Computed values

Task: estimate the GGA-PBEsol result for CaYLi2Sn2 in P-3m1 (remark: without LO-TO splitting).
Answer: highest Γ-point phonon frequency 398 1/cm

Q: What does GGA-PBEsol give for Mo2IrO6 in P-3m1 (at 5 GPa) (remark: not the ground state)?
A: The magnetic moment per atom is 0.4 μB per atom.